Simulation summary

Calculations on the reaction Hf* + 4 F* + H(Me2amd)(g) → Hf vacancy + HfF3(Me2amd)(g) + HF(g) (Me2amd = N,N'-dimethylacetamidinate) at a top Hf atom (originally bonded to 6 F; already out on the surface, 6.3 Å from its lattice site) on fluorinated monoclinic HfO2(-111), with 18.3 F per nm² (in a rebuilt form of the surface, 1.31 nm² cell) with HSE06-D3(BJ)//r²SCAN+rVV10 (remark: r2SCAN+rVV10 missed its lab check on which materials etch; the surface has many rebuilt forms, and lower ones may exist; the surface is metastable, as it has a lower form) yield a total reaction energy per atom removed of 2.60 eV.
Calculations on the reaction La* + 3 Cl* + 2 N2H4(g) → La vacancy + LaCl3(N2H4)2(g) at a top La atom (originally bonded to 8 Cl) on LaCl3(10-10) (1.96 nm² cell) with RPBE//r²SCAN+rVV10 (remark: not checked against measurements) yield a total reaction energy per atom removed of 0.56 eV.
With RPBE//r²SCAN+rVV10, we obtain for the reaction Y* + 3 F* + 2 HI(g) → Y vacancy + YFI2(g) + 2 HF(g) at a top Y atom (originally bonded to 3 O and 3 F) on fluorinated bixbyite Y2O3(111), with 3.1 F per nm² (1.94 nm² cell) (remark: r2SCAN+rVV10 missed its lab check on which materials etch) a total reaction energy per atom removed of 6.35 eV.
Calculations on the reaction Al* + 3 F* + PMe3(g) → Al vacancy + AlF3(PMe3)(g) at a top Al atom (originally bonded to 6 F) on α-AlF$_3$(01$\bar{1}$2), six-coordinated site (surface area of 1.92 nm² per cell) with r²SCAN+rVV10 (remark: not checked against measurements) yield a total reaction energy per atom removed of 4.08 eV.